Calculated properties

Crystal & Space group & Theory & Theoretical energy band gap [eV] \\
\hline
SrAs2O6 & P-31m & HSE06 & 5.60 \\
ordered Na$_{0.5}$Li$_{2.5}$Sn$_{2}$ & R3m, No. 160 & r2SCAN & 0.00 \\